Relaxed structures from a DFT study of C2 adsorbed on Al-terminated Ni2Al3(10-11)

They can include metastable forms and reference structures, such as a clean host or a free molecule. Learned potentials proposed many of the starting structures, and made any amorphous part.

A slab (Al60C2Ni30), relaxed in rev-vdW-DF2 with the first 50 atoms held:
92
Lattice="11.7163 0 0 -5.5533 10.3166 0 0 0 22.5" pbc="T T F"
Al 5.361 1.13 6
Al 1.908 3.193 6
Al -1.546 5.256 6
Al 6.716 7.32 6
Al 3.262 9.383 6
Al 2.685 0.572 6.107
Al 8.154 1.882 6.054
Al -0.769 2.635 6.107
Al 4.7 3.946 6.054
Al 7.493 4.698 6.107
Al 1.246 6.009 6.054
Al 4.039 6.762 6.107
Al -2.208 8.072 6.054
Al 0.585 8.825 6.107
Al 6.055 10.136 6.054
Ni 9.837 0.777 7.418
Ni 6.383 2.841 7.418
Ni 2.929 4.904 7.418
Ni -0.524 6.967 7.418
Ni -3.978 9.031 7.418
Ni 7.162 0.221 7.528
Ni 3.708 2.284 7.528
Ni 0.254 4.348 7.528
Ni -3.2 6.411 7.528
Ni 5.063 8.474 7.528
Al 2.598 0.427 8.839
Al -0.856 2.49 8.839
Al 7.407 4.553 8.839
Al 3.953 6.617 8.839
Al 0.499 8.68 8.839
Al 5.391 1.179 8.892
Al 8.184 1.932 8.946
Al 1.937 3.243 8.892
Al 4.73 3.995 8.946
Al -1.517 5.306 8.892
Al 1.276 6.059 8.946
Al 6.746 7.369 8.892
Al -2.178 8.122 8.946
Al 3.292 9.433 8.892
Al 6.085 10.185 8.946
Ni 7.074 0.074 10.257
Ni 3.62 2.138 10.257
Ni 0.166 4.201 10.257
Ni -3.287 6.264 10.257
Ni 4.975 8.328 10.257
Ni 0.945 1.582 10.366
Ni 9.207 3.645 10.366
Ni 5.753 5.708 10.366
Ni 2.299 7.771 10.366
Ni -1.155 9.835 10.366
Al 8.107 1.783 11.649
Al 4.651 3.86 11.636
Al 1.194 5.925 11.636
Al -2.272 7.984 11.649
Al 6.006 10.053 11.638
Al 2.604 0.442 11.705
Al 5.415 1.222 11.744
Al -0.845 2.502 11.705
Al 7.428 4.587 11.723
Al -1.491 5.347 11.744
Al 3.955 6.62 11.688
Al 0.518 8.715 11.723
Al 1.96 3.281 11.775
Al 6.751 7.411 11.798
Al 3.326 9.457 11.798
Ni 9.108 3.488 13.146
Ni -1.245 9.673 13.146
Ni 0.838 1.402 13.22
Ni 6.429 2.894 13.238
Ni 5.65 5.515 13.195
Ni -0.498 7.033 13.238
Ni 2.178 7.589 13.194
Ni 9.878 0.864 13.265
Ni 2.971 4.974 13.289
Ni -3.921 9.107 13.267
Al 5.444 1.049 14.439
Al 4.536 3.621 14.411
Al -1.656 5.291 14.439
Al 1.039 5.712 14.412
Al 4.076 6.823 14.383
Al 5.897 9.873 14.397
Al 2.763 0.641 14.463
Al 8.077 1.771 14.494
Al -0.746 2.736 14.464
Al 1.89 3.166 14.501
Al 7.472 4.609 14.546
Al 6.957 7.149 14.53
Al -2.268 7.952 14.494
Al 0.517 8.763 14.546
Al 2.998 9.514 14.53
C 5.525 7.989 15.615
C 4.416 8.652 15.613

A slab (Al60C2Ni30), relaxed in rev-vdW-DF2 with the first 50 atoms held:
92
Lattice="11.7163 0 0 -5.5533 10.3166 0 0 0 22.5" pbc="T T F"
Al 5.361 1.13 6
Al 1.908 3.193 6
Al -1.546 5.256 6
Al 6.716 7.32 6
Al 3.262 9.383 6
Al 2.685 0.572 6.107
Al 8.154 1.882 6.054
Al -0.769 2.635 6.107
Al 4.7 3.946 6.054
Al 7.493 4.698 6.107
Al 1.246 6.009 6.054
Al 4.039 6.762 6.107
Al -2.208 8.072 6.054
Al 0.585 8.825 6.107
Al 6.055 10.136 6.054
Ni 9.837 0.777 7.418
Ni 6.383 2.841 7.418
Ni 2.929 4.904 7.418
Ni -0.524 6.967 7.418
Ni -3.978 9.031 7.418
Ni 7.162 0.221 7.528
Ni 3.708 2.284 7.528
Ni 0.254 4.348 7.528
Ni -3.2 6.411 7.528
Ni 5.063 8.474 7.528
Al 2.598 0.427 8.839
Al -0.856 2.49 8.839
Al 7.407 4.553 8.839
Al 3.953 6.617 8.839
Al 0.499 8.68 8.839
Al 5.391 1.179 8.892
Al 8.184 1.932 8.946
Al 1.937 3.243 8.892
Al 4.73 3.995 8.946
Al -1.517 5.306 8.892
Al 1.276 6.059 8.946
Al 6.746 7.369 8.892
Al -2.178 8.122 8.946
Al 3.292 9.433 8.892
Al 6.085 10.185 8.946
Ni 7.074 0.074 10.257
Ni 3.62 2.138 10.257
Ni 0.166 4.201 10.257
Ni -3.287 6.264 10.257
Ni 4.975 8.328 10.257
Ni 0.945 1.582 10.366
Ni 9.207 3.645 10.366
Ni 5.753 5.708 10.366
Ni 2.299 7.771 10.366
Ni -1.155 9.835 10.366
Al 8.107 1.801 11.645
Al 4.654 3.86 11.632
Al 1.193 5.927 11.632
Al -2.257 7.993 11.645
Al 2.621 0.436 11.703
Al -0.858 2.515 11.703
Al 1.957 3.276 11.746
Al 7.421 4.58 11.722
Al 3.982 6.666 11.748
Al 6.779 7.42 11.749
Al 0.515 8.705 11.721
Al 3.32 9.486 11.749
Al 5.996 10.037 11.687
Al 5.414 1.221 11.766
Al -1.491 5.346 11.766
Ni 0.868 1.453 13.128
Ni 9.077 3.473 13.209
Ni 2.938 4.918 13.222
Ni 5.617 5.534 13.207
Ni 2.211 7.569 13.207
Ni -1.244 9.639 13.21
Ni 9.916 0.844 13.265
Ni 6.455 2.911 13.277
Ni -0.496 7.064 13.277
Ni -3.957 9.131 13.266
Al 8.036 1.579 14.433
Al 4.528 3.611 14.396
Al 1.034 5.7 14.397
Al 6.595 7.378 14.438
Al -2.418 7.824 14.433
Al 3.371 9.304 14.438
Al 2.762 0.646 14.46
Al 5.403 1.076 14.473
Al -0.741 2.737 14.461
Al 1.884 3.156 14.478
Al 7.487 4.793 14.497
Al -1.613 5.267 14.473
Al 0.672 8.864 14.497
Al 3.878 6.491 14.578
Al 6.124 10.25 14.618
C 4.666 7.81 15.763
C 5.322 8.909 15.779

A slab (Al60C2Ni30), relaxed in rev-vdW-DF2 with the first 50 atoms held:
92
Lattice="11.7163 0 0 -5.5533 10.3166 0 0 0 22.5" pbc="T T F"
Al 5.361 1.13 6
Al 1.908 3.193 6
Al -1.546 5.256 6
Al 6.716 7.32 6
Al 3.262 9.383 6
Al 2.685 0.572 6.107
Al 8.154 1.882 6.054
Al -0.769 2.635 6.107
Al 4.7 3.946 6.054
Al 7.493 4.698 6.107
Al 1.246 6.009 6.054
Al 4.039 6.762 6.107
Al -2.208 8.072 6.054
Al 0.585 8.825 6.107
Al 6.055 10.136 6.054
Ni 9.837 0.777 7.418
Ni 6.383 2.841 7.418
Ni 2.929 4.904 7.418
Ni -0.524 6.967 7.418
Ni -3.978 9.031 7.418
Ni 7.162 0.221 7.528
Ni 3.708 2.284 7.528
Ni 0.254 4.348 7.528
Ni -3.2 6.411 7.528
Ni 5.063 8.474 7.528
Al 2.598 0.427 8.839
Al -0.856 2.49 8.839
Al 7.407 4.553 8.839
Al 3.953 6.617 8.839
Al 0.499 8.68 8.839
Al 5.391 1.179 8.892
Al 8.184 1.932 8.946
Al 1.937 3.243 8.892
Al 4.73 3.995 8.946
Al -1.517 5.306 8.892
Al 1.276 6.059 8.946
Al 6.746 7.369 8.892
Al -2.178 8.122 8.946
Al 3.292 9.433 8.892
Al 6.085 10.185 8.946
Ni 7.074 0.074 10.257
Ni 3.62 2.138 10.257
Ni 0.166 4.201 10.257
Ni -3.287 6.264 10.257
Ni 4.975 8.328 10.257
Ni 0.945 1.582 10.366
Ni 9.207 3.645 10.366
Ni 5.753 5.708 10.366
Ni 2.299 7.771 10.366
Ni -1.155 9.835 10.366
Al 1.2 5.912 11.633
Al -2.261 7.979 11.617
Al 6.012 10.059 11.64
Al 8.088 1.8 11.651
Al -0.833 2.516 11.724
Al 4.634 3.841 11.697
Al 7.41 4.554 11.703
Al 3.961 6.637 11.682
Al 0.514 8.703 11.697
Al 3.322 9.481 11.749
Al 2.626 0.48 11.758
Al 5.408 1.209 11.825
Al 1.953 3.273 11.824
Al -1.495 5.341 11.753
Al 6.764 7.404 11.756
Ni 2.187 7.623 13.14
Ni -1.273 9.613 13.137
Ni 0.849 1.385 13.248
Ni 9.117 3.465 13.171
Ni 2.993 5.024 13.207
Ni 5.66 5.563 13.16
Ni -0.464 7.017 13.228
Ni -3.952 9.066 13.239
Ni 9.866 0.862 13.255
Ni 6.41 2.939 13.304
Al -1.463 5.181 14.445
Al 1.166 5.822 14.43
Al 4.055 6.87 14.435
Al -2.362 7.741 14.383
Al 3.157 9.417 14.441
Al 5.846 9.832 14.404
Al 8.011 1.703 14.452
Al -0.751 2.624 14.506
Al 7.57 4.77 14.454
Al 6.699 7.289 14.482
Al 0.561 8.816 14.469
Al 2.623 0.382 14.581
Al 5.41 1.033 14.574
Al 1.847 3.267 14.583
Al 4.661 3.961 14.624
C 3.805 1.512 15.696
C 3.457 2.794 15.71
